gaseous Ir(allyl)(CO)3, name: (allyl)tricarbonyliridium | G0W0@ωB97X-D3(BJ)//ωB97X-D3(BJ) (remark: not checked against measurements) | binding energy of occupied level 13 counted down from the HOMO, degenerate levels counted once: 16.6 eV | binding energy of occupied level 14 counted down from the HOMO, degenerate levels counted once: 16.8 eV | binding energy of occupied level 15 counted down from the HOMO, degenerate levels counted once: 18.9 eV | binding energy of occupied level 16 counted down from the HOMO, degenerate levels counted once: 18.9 eV | binding energy of occupied level 17 counted down from the HOMO, degenerate levels counted once: 18.9 eV | binding energy of occupied level 18 counted down from the HOMO, degenerate levels counted once: 19.3 eV
wurtzite gallium nitride, Mg_Ga–V_Ga pair, total magnetic moment 3 μB for q = -1 and 2 μB for q = -2 | r2SCAN meta-GGA (remark: the spin is unsure; the pair isn't bound at some charges; this method missed its lab check) | transition level ε(−/2−) measured from the VBM: 1.24 eV | transition level ε(−/2−) measured down from the CBM: 1.12 eV
RuTi [Pm-3m], La migration by the vacancy mechanism, on Ti's site, paired with a vacancy of Ti | optB86b-vdW on r²SCAN geometries (remark: not checked against measurements; an upper bound; activation energies built on it missed their lab check) | migration barrier in all three dimensions: 2.75 eV | energy of the highest solute–vacancy exchange transition state above the lowest-energy solute–vacancy pair: 0.74 eV
niobium nitride [Fm-3m], under equibiaxial tensile strain in the (111) plane, relaxed along the normal | DFT (PBEsol) (remark: in r2SCAN the structure is unstable, or nearly so, even before it's strained) | true stress averaged over the two in-plane directions at ε_biax = 0.8%: 2.65 GPa | true stress averaged over the two in-plane directions at ε_biax = 2%: 7.26 GPa | true stress averaged over the two in-plane directions at ε_biax = 4%: 15.5 GPa | true stress averaged over the two in-plane directions at ε_biax = 6%: 22.4 GPa | true stress averaged over the two in-plane directions at ε_biax = 8%: 28.5 GPa | true stress averaged over the two in-plane directions at ε_biax = 10%: 33.0 GPa
gas-phase dissociation TeCl(NEt2) → TeCl + NEt2 | CCSD(T)//ωB97X-D3(BJ) (remark: not checked against measurements) | BDE(0 K): 2.02 eV
polar Pca2₁ Hf0.5Zr0.5O2 containing La on 12.5% of cation sites together with compensating O-site vacancies on 3.12% of O sites, epitaxially strained to the (001) plane of the polar phase at -2% biaxial strain, in its own lowest-energy orientation, single Hf14Zr14La4O62 SQS | DFT (PBEsol) (remark: not checked against measurements) | E − E(monoclinic film): -23.1 meV per formula unit
clean W(110), Cl atom (in ClOW; bonded to W, and to W of the surface) of reacted WOCl4 (split into ClOW (on W) and 3 × Cl (on W)), at a coverage of 0.88/nm² | r²SCAN on r²SCAN+rVV10 geometries (remark: other products may be lower) | Q_Bader of Cl (ground state): -0.62 e | net Bader charge of the core-ionized chlorine atom, core-hole charge included: -0.07 e | ΔN_Bader of the adsorbate (core-hole state minus ground state, overestimates charge transfer): 0.76
the gas-phase protolysis Pt(NH2)F5 + NH3 → Pt(NH2)2F4 + HF | ωB97X-D3(BJ) | entropy of activation at 298 K and 1 bar relative to the separated reactants on the triplet path: -124.2 J/(mol K) | zero-point correction to the triplet barrier height measured from the separated reactants: -2.5 kJ mol⁻¹
the reaction WO2Cl2* → WO2Cl* + Cl* on Si-terminated tetragonal WSi2(112) precovered with 4.8 CH3 per nm², 1.24 nm² cell | harmonic transition-state theory on rev-vdW-DF2 (remark: this method missed its lab check on clean surfaces' barriers; the barrier may be far too high, as the path may not begin at the reactant's lowest pose; the saddle has no imaginary mode on a rigid slab; the surface itself rearranges; the layer rearranges into a higher form than its reference, and a lower one may exist; may be too fast, as any rise to the separated fragments isn't counted) | decadic logarithm of the reactive sticking coefficient at 300 °C in the absence of blocking by the layer: -6.5
gas-phase conversion of W(OH)2Br3 to W(OH)3Br2 via protonolysis by H2O with release of HBr | ωB97X-D3(BJ) | d(W–O) of the new bond in the first product: 1.86 angstrom | Mayer bond order of the first product's new tungsten–oxygen bond: 1.22 | net atomic charge of W in the first product by Hirshfeld partitioning: 0.69 e | H–Br internuclear separation for the new bond in the second-listed product: 1.42 angstrom | Mayer bond order (MBO) of the newly formed H–Br bond in the second product: 0.99
a parallel bilayer of CdCl2 on ZrSe2 in AbC AbC stacking, sites lettered from the bottom, anions in capitals, strained to a common lattice | optB86b-vdW (remark: not checked against measurements) | valence band maximum with respect to the top-surface vacuum level: -5.686 eV | CB edge position vs. top vacuum level: -5.225 eV
diamond-cubic germanium, N_Ge–V_Ge pair, at the measured lattice, charge -2, spin 1/2, about Cs symmetry, nucleus: Ge with 4 Ge at 2.45 to 2.49 Å, 4.33 Å from the atom with the most spin, mean of 2 alike | r²SCAN on HSE06 geometries (remark: probably depends on the cell's size; sensitive to the k-mesh) | integrated spin magnetization in the atom's Voronoi volume: 0.036 electrons